At the r2SCAN level, Ba$_2$Ag$_2$Al (space group C2/c) shows a ⟨q$_{Bader}$⟩(Ba) of 1.12 e, a ⟨q$_{Bader}$⟩(Ag) of -1.03 e and a ⟨q$_{Bader}$⟩(Al) of -0.17 e.

At the r2SCAN level, Er$_3$Ni$_{13}$B$_2$ (space group P6/mmm) shows a ⟨q$_{Bader}$⟩(Er) of 1.64 e, a ⟨q$_{Bader}$⟩(Ni) of -0.33 e and a ⟨q$_{Bader}$⟩(B) of -0.33 e.